DFT results

[PBEsol] Hf2B3C [Imm2]: lowest optical-branch frequency at the BZ center (negative for an imaginary mode) = 120.8 cm^-1
[Stillinger-Weber (force field)] ZnS (zinc sulfide) [No. 160]: lowest optical-branch frequency at the BZ center (negative for an imaginary mode) = 56.73 cm^-1
[PET-OMAD-S (machine-learned potential)] Rh2PdAuNi4Ge4 [No. 107]: lowest optical-branch frequency at the BZ center (negative for an imaginary mode) = 65.85 cm^-1
[LDA] PtGaGe [No. 216]: lowest optical-branch frequency at the BZ center (negative for an imaginary mode) = 167.2 cm^-1
[SevenNet-l3i5 (machine-learned potential)] ZnPb2Sn2Te5 [No. 44]: lowest optical-branch frequency at the BZ center (negative for an imaginary mode) = -91.20 cm^-1
[LDA] Pb3SnSeTe3 [No. 123], (001) biaxial strain, ε∥ = +3%, ε⊥ = 0: lowest optical-branch frequency at the BZ center (negative for an imaginary mode) = -55.85 cm^-1
[HISS+SOC] Cd3In2GaP3Se3 [No. 8]: lowest optical-branch frequency at the BZ center (negative for an imaginary mode) = 50.69 cm^-1
[PET-MAD-S 1.6 (machine-learned potential)] Ag8SF6 [No. 148], (10-10)-plane biaxial strain: +1.5%: lowest optical-branch frequency at the BZ center (negative for an imaginary mode) = 16.29 cm^-1
[r2SCAN] Ag4Cu [I4/mmm]: lowest optical-branch frequency at the BZ center (negative for an imaginary mode) = 67.01 cm^-1
[PET-OMat-S+D3(BJ) (machine-learned potential)] Zn6SeSTe4 [No. 23], (010) biaxial strain, ε∥ = -2.4%, ε⊥ = 0: lowest optical-branch frequency at the BZ center (negative for an imaginary mode) = 49.45 cm^-1
[HSE06] WNi2 [No. 71], (001)-plane biaxial strain: +2%: lowest optical-branch frequency at the BZ center (negative for an imaginary mode) = 127.9 cm^-1
[PBEsol] SnSi11 [No. 156]: lowest optical-branch frequency at the BZ center (negative for an imaginary mode) = 48.29 cm^-1